Computed values

When NaN3 [#187] is calculated with HSE06, the calculated minimum direct band gap is 4.92 eV.

We ran r²SCAN+rVV10 on Na2InSn [#164] and found that its ΔHf is -0.3 eV/atom.

We ran HSE06 on CuScTeSe [#11] and found that its formation energy with respect to competing phases is 10 meV/atom.

Measurements on Cu2ZnSiS4 (α, orthorhombic) find a band gap of 3.25 eV. When kesterite-type Cu2ZnSiS4 is calculated with HSE06, the calculated energy gap is 3.0 eV.

We ran r2SCAN on Ag2SrSnS4 [I222] and found that its average volume per atom is 24 Å^3/atom.

When YRhP [#62] is calculated with BEEF-vdW, the net spin moment is 0.0 Bohr magnetons per atom.

We ran r2SCAN on Na3InCl4 [#160] and found that its ΔHf is -1.7 eV/atom.

We ran r²SCAN+rVV10 on AgZn2GaTe4 [#31] and found that its ΔHf is -0.4 eV/atom.